{"compound": "interstitial H in amorphous In-Ga-O with an In/Ga atomic ratio of 1/1", "system": "180-atom sample no. 1", "method": "HSE", "remark": "a learned potential made the glass; the activation energy is too high, to judge by measurements", "long-range migration barrier from the lowest-energy site, charge state +1 [eV]": 1.42}
{"compound": "an O vacancy in amorphous InGaZnO4", "system": "mean over samples", "method": "DD-PBE0", "remark": "a learned potential made the glass; not checked against measurements", "long-range migration barrier from the lowest-energy site, charge state +2 [eV]": 1.45}